- Na2Li4UO6 (space group P-3m1): r2SCAN+D3(BJ)-ATM lowest optical phonon at the zone centre (negative if imaginary) -182.6 cm⁻¹, mean electronic relative permittivity 2.939, long-wavelength refractive index (mean over directions) 1.714, birefringence (extraordinary less ordinary index) -0.055
- Cu8GaGe2 (space group Immm, No. 71): DFT (PBEsol) lowest optical phonon at the zone centre (negative if imaginary) 62.79 cm⁻¹
- NiIr2Si2 (space group P-3m1, No. 164): HSE06 hybrid DFT lowest optical phonon at the zone centre (negative if imaginary) 119.0 cm⁻¹
- CaGa2Se2Te2 (space group Cccm, No. 66): HISS lowest optical phonon at the zone centre (negative if imaginary) 36.30 cm⁻¹
- SnTaPt2Se8 (space group P2/m, No. 10): rVV10 lowest optical phonon at the zone centre (negative if imaginary) -60.71 cm⁻¹
- C26H26S2 (space group P-1), at 4 GPa: SevenNet-0+D3(BJ) (machine-learned potential) lowest optical phonon at the zone centre (negative if imaginary) 84.01 cm⁻¹
- Ga6AlN2As5 (space group Cm, No. 8): PET-OMat-S (machine-learned potential) lowest optical phonon at the zone centre (negative if imaginary) 55.90 cm⁻¹
- wurtzite cadmium oxide, [11-20] axis strained uniaxially by -1%: DFT (PBEsol) lowest optical phonon at the zone centre (negative if imaginary) 52.78 cm⁻¹
- V2NbCo3 (space group P4/mmm): HSE06 hybrid DFT (remark: doubtful: it relaxed to a cell whose proportions differ from the given one's by over 8%) lowest optical phonon at the zone centre (negative if imaginary) 136.2 cm⁻¹
- Ni2AuZn (space group I4/mmm, No. 139): PET-OMat-S (machine-learned potential) lowest optical phonon at the zone centre (negative if imaginary) 131.0 cm⁻¹
- AuCrS2 (space group P2/c, No. 13): r2SCAN meta-GGA (remark: not the ground state) lowest optical phonon at the zone centre (negative if imaginary) 52.79 cm⁻¹
- Ba2ZnPBi (space group Cmc21): PET-OMat-S (machine-learned potential) lowest optical phonon at the zone centre (negative if imaginary) 35.63 cm⁻¹
- MgZnSe2 (space group P-6m2), +3% uniaxial strain along [0001], other dimensions held: DFT-LDA lowest optical phonon at the zone centre (negative if imaginary) -112.7 cm⁻¹
- Nb3TiSi2Sn2 (space group P3m1, No. 156): PET-OMAD-S (machine-learned potential) lowest optical phonon at the zone centre (negative if imaginary) 87.31 cm⁻¹
- silver copper sulfide (AgCuS) (space group Cmcm, No. 63), -1% equibiaxial strain in (001): DFT (PBEsol) lowest optical phonon at the zone centre (negative if imaginary) 33.95 cm⁻¹
- Hg5Zn2Te7 (space group R-3m, No. 166): PET-OMat-S (machine-learned potential) lowest optical phonon at the zone centre (negative if imaginary) -65.92 cm⁻¹
- δ-titanium hydride, [110] axis strained uniaxially by +1%: PET-MAD-S 1.6 (machine-learned potential) lowest optical phonon at the zone centre (negative if imaginary) 1139 cm⁻¹
- C10H4Br2N4S4 (space group P2_1/c, No. 14): r2SCAN+D3(BJ) lowest optical phonon at the zone centre (negative if imaginary) 30.03 cm⁻¹
- Mn16GaGe (space group C2/m, No. 12): PET-OMat-S (machine-learned potential) lowest optical phonon at the zone centre (negative if imaginary) -50.04 cm⁻¹
- CaAg2Ga3 (space group P6/mmm): PET-OMAD-S (machine-learned potential) lowest optical phonon at the zone centre (negative if imaginary) 19.22 cm⁻¹
- Mg4Sc5Ni (space group P4/mmm, No. 123): MACE-MPA-0 (machine-learned potential) lowest optical phonon at the zone centre (negative if imaginary) 53.51 cm⁻¹
- K2NaUI6 (space group Fm-3m): SevenNet-0 (machine-learned potential) lowest optical phonon at the zone centre (negative if imaginary) -35.77 cm⁻¹
- Ba2SrCdTe4 (space group P2/m, No. 10): DFT (PBEsol) lowest optical phonon at the zone centre (negative if imaginary) 11.18 cm⁻¹
- Sc4IrCo3 (space group P4/mmm, No. 123): SevenNet-l3i5 (machine-learned potential) lowest optical phonon at the zone centre (negative if imaginary) 43.74 cm⁻¹
- Cr2CoB2 (space group Immm, No. 71): PET-OMat-S (machine-learned potential) lowest optical phonon at the zone centre (negative if imaginary) 213.9 cm⁻¹
- In5GaP3Sb3 (space group P3m1, No. 156): PET-MAD-S 1.6 (machine-learned potential) lowest optical phonon at the zone centre (negative if imaginary) 26.81 cm⁻¹
- Y3FeInS7 (space group P6_3, No. 173): PET-OMat-S (machine-learned potential) lowest optical phonon at the zone centre (negative if imaginary) 57.61 cm⁻¹
- CoGe4 (space group P3_121, No. 152): SevenNet-0 (machine-learned potential) lowest optical phonon at the zone centre (negative if imaginary) 51.32 cm⁻¹
- LaCo12 (space group I4/mmm, No. 139): PET-OMat-S (machine-learned potential) lowest optical phonon at the zone centre (negative if imaginary) 94.06 cm⁻¹
- CsLaS2 (space group P63/mmc): r2SCAN meta-GGA lowest optical phonon at the zone centre (negative if imaginary) 36.01 cm⁻¹
- In2Sn7 (space group P-31m, No. 162): MACE-MPA-0 (machine-learned potential) lowest optical phonon at the zone centre (negative if imaginary) 22.66 cm⁻¹
- CCl3F3Si (space group C2/m, No. 12), under an applied pressure of 3 GPa: HSE06+D3 lowest optical phonon at the zone centre (negative if imaginary) 24.00 cm⁻¹